| formula | space group | theory | result |
|---|---|---|---|
| Pt-Zn-Al compound PtZnAl | Cmcm, orthorhombic | r2SCAN | plasma frequency 7.01 eV; √⟨v_F²⟩ 9.96 ×10⁵ m/s; product of resistivity and mean free path 10.4 ×10⁻¹⁶ Ω m²; minimum plasma frequency 6.31 eV; plasma frequency along the direction where it is highest 7.73 eV; ρλ along the most favorable axis 8.89 ×10⁻¹⁶ Ω m² |
| MgNiFe4O8 (magnesium nickel iron oxide) | R3m, rhombohedral | r²SCAN+U shifted to the HSE06 gap | refractive index in the long-wavelength limit 2.12; ion-clamped dielectric constant 4.50; refractive index at a wavelength of 589 nm 2.21; birefringence Δn at long wavelengths 0.055; 589 nm birefringence 0.071; Abbe number 16 |
| Ti-Ni-In compound TiNi9In2 | P4/mmm, tetragonal | r2SCAN | magnitude of e²qQ/h at the In site 4.39 MHz; highest zero-field quadrupole resonance frequency of the In nuclei 0.731 MHz |
| ordered Pt3Ga0.5Al0.5 | P4/mmm, tetragonal | r2SCAN | bulk elastic modulus 244 GPa |
| vanadium antimonide | Pnma, orthorhombic | r2SCAN | electric field gradient (EFG) Vzz at vanadium nuclei -2.28 ×10²¹ V/m²; asymmetry parameter of the electric field gradient at V 0.62; magnitude of e²qQ/h at the V site 2.86 MHz; highest zero-field quadrupole resonance frequency of the V nuclei 0.588 MHz; electric field gradient (EFG) Vzz at antimony nuclei -15.9 ×10²¹ V/m²; asymmetry parameter of the electric field gradient at Sb 0.90 |
| BaLaN4 (barium lanthanum nitride) | C2, monoclinic | r2SCAN | interband ε2 at 3 eV 7.0; interband ε2 at 5 eV 2.5 |
| Mn-Zn-Al compound MnZn6Al | P4/mmm, tetragonal | r2SCAN | V/N 14.4 Å³/atom |
| Ti-Pd-Ag compound TiPdAg | I4mm, tetragonal | r2SCAN | partial DOS of Ti 3d states at EF per eV and Ti atom 1.02; partial DOS of Pd 4d states at EF per eV and Pd atom 0.13; partial DOS of Ag 4d states at EF per eV and Ag atom 0.036 |
| C26H24Cl6N2O2Pt | P-1, triclinic | r²SCAN+rVV10 shifted to the HSE06 gap | refractive index in the long-wavelength limit 1.96; ion-clamped dielectric constant 3.86; refractive index at a wavelength of 589 nm 2.08; birefringence Δn at long wavelengths 0.453; 589 nm birefringence 0.564; Abbe number 9.3 |
| Ba3Ni4As4 (barium nickel arsenide) | Pmmm, orthorhombic | r2SCAN | occupation n_5p per Ba atom 6.0; barium 5p band centre (filled states only, Fermi level at zero) -13.12 eV; occupation n_3d per Ni atom 9.0; nickel 3d band centre (filled states only, Fermi level at zero) -1.39 eV; occupation n_4s per As atom 1.7; arsenic 4s band centre (filled states only, Fermi level at zero) -10.88 eV |
| ordered La2BiSb0.5As0.5 | P2/m, monoclinic | r²SCAN+rVV10 | interband ε2 at 0.5 eV 6.6; interband ε2 at 0.75 eV 12; interband ε2 at 1 eV 12; interband ε2 at 1.25 eV 12; interband ε2 at 1.5 eV 11; interband ε2 at 2 eV 8.2 |
| Cs3KAu2O (cesium potassium gold oxide) | Immm, orthorhombic | r2SCAN | electric field gradient (EFG) Vzz at potassium nuclei -8.54 ×10²¹ V/m²; asymmetry parameter of the electric field gradient at K 0.12; magnitude of e²qQ/h at the K site 12.5 MHz; highest zero-field quadrupole resonance frequency of the K nuclei 6.24 MHz; electric field gradient (EFG) Vzz at oxygen nuclei -2.16 ×10²¹ V/m²; asymmetry parameter of the electric field gradient at O 0.57 |